Simulation summary

Co4LiZnGe2 [P4/mmm] by PET-OMat-S (machine-learned potential) → excess enthalpy over a mechanical mixture of P4/mmm Co2ZnGe and P4/mmm Co2LiGe -39.76 meV per atom
cobalt lithium zinc germanide (Co8Li3ZnGe4) [#139] by HSE06 (remark: doubtful: it includes the strain energy of another functional's geometry) → excess enthalpy over a mechanical mixture of P4/mmm Co2ZnGe and P4/mmm Co2LiGe -36.00 meV per atom